First-principles data

(010)-oriented AgBi3S5 surface in C2/m, terminated by AgBi3S5 over AgBi3S5, from the bulk band edges | DFT-r2SCAN | electron affinity (EA): 4.18 eV
lithium scandium tetrafluoride (LiScF4) in I41/a, (101)-oriented surface, terminated by F over Li, from the bulk band edges | DFT-HSE06 | electron affinity (EA): 1.96 eV
(10-11)-oriented Ce3BeCrS7 surface in P63, terminated by S over half a layer of S and Cr, from the bulk band edges | DFT-r2SCAN | electron affinity (EA): 4.97 eV
Hf7ZrO16 in P-1, (001) surface, ending in 2 O over HfZr, from the bulk band edges | DFT-r2SCAN | electron affinity (EA): 2.38 eV
barium gallate (BaGa2O4) in P6322, (10-10)-oriented surface, terminated by Ga2O3 over Ga2O3, from the bulk band edges | DFT-r2SCAN | electron affinity (EA): 3.43 eV
(2-21)-oriented Ca4ZrN4 surface in P-1, terminated by CaN (out of Ca4ZrN4) over Ca3ZrN3 (out of Ca4ZrN4) and Ca4ZrN4, from the bulk band edges | DFT-r2SCAN | electron affinity (EA): 1.36 eV
(110)-oriented chalcopyrite copper gallium ditelluride surface, terminated by CuGaTe2 over CuGaTe2, from the bulk band edges | DFT-HSE06 | electron affinity (EA): 3.75 eV
(10-12)-oriented MgSiTeO6 surface in P-31c, terminated by 2 O over O, from the bulk band edges | DFT-r2SCAN | electron affinity (EA): 4.46 eV
(20-1)-oriented ordered SiSe0.5S1.5 surface in Cm, terminated by S over Se, from the bulk band edges | r²SCAN+rVV10 | electron affinity (EA): 3.40 eV
(0001)-oriented Mo3Se4S2 surface in P3m1, terminated by S over Mo, S and Se, from the bulk band edges | DFT-HSE06 | electron affinity (EA): 4.74 eV
(31-1)-oriented La2N2Se surface in C2/c, terminated by N over La, from the bulk band edges | DFT-r2SCAN | electron affinity (EA): 2.05 eV
(001)-oriented SrSc2Se4 surface in Pnma, terminated by Se over Sr, from the bulk band edges | r²SCAN+rVV10 | electron affinity (EA): 4.16 eV
(111)-oriented C4H14MnN8O6 surface in P-1, terminated by H (out of CH3N) over O, half a layer of H, half a layer of H, half a layer of H, O, N, CH2N (out of CH3N) and CH, from the bulk band edges | DFT-HSE06 | electron affinity (EA): 3.02 eV
(11-20)-oriented Al7S10 surface in R32, terminated by S over 2 S, from the bulk band edges | DFT-r2SCAN | electron affinity (EA): 3.15 eV
(10-10)-oriented ordered Hg0.5Cd0.5Te surface in P3m1, terminated by half a layer of HgTe over CdTe, from the bulk band edges | DFT-HSE06 | electron affinity (EA): 4.79 eV
(100)-oriented half-Heusler YNiSb surface, terminated by YSb over Ni, from the bulk band edges | DFT-HSE06 | electron affinity (EA): 2.97 eV
Ba2TmNbO6 in Fm-3m, (111) surface, ending in half a plane of Tm over BaO3, from the bulk band edges | DFT-HSE06 (remark: 4f levels left out) | electron affinity (EA): -0.66 eV
(001)-oriented CaV2O4 surface in Fddd, terminated by half a layer of Ca over 2 O, from the bulk band edges | r²SCAN+U | electron affinity (EA): 2.62 eV
C8H8BF2LiN2O4 in P21/m, (010) surface, ending in O (out of ON) over O, C, LiBF2, C, O, ON, C, 2 H, C, C, 2 H, 2 H, C, C, 2 H, C, ON, O, C, LiBF2, C, O, ON and C, from the bulk band edges | DFT-HSE06 | electron affinity (EA): 4.00 eV
(011)-oriented BaMg2Se3 surface in Immm, terminated by half a layer of Ba over Se, from the bulk band edges | DFT-HSE06 | electron affinity (EA): 1.92 eV
CaFe5O7 in Cmcm, (001) surface, ending in O over Fe, from the bulk band edges | r²SCAN+U | electron affinity (EA): 3.86 eV
(100)-oriented CaTi2O5 surface in Pbam, terminated by 2 O over Ca and TiO2, from the bulk band edges | DFT-r2SCAN | electron affinity (EA): 4.23 eV
MgHgO2 in C2/c, (001) surface, ending in O over MgHg, from the bulk band edges | DFT-HSE06 | electron affinity (EA): 3.12 eV
(100)-oriented Ag3SnP7 surface in P21/m, terminated by Ag2Sn over 3 P, from the bulk band edges | DFT-r2SCAN | electron affinity (EA): 4.27 eV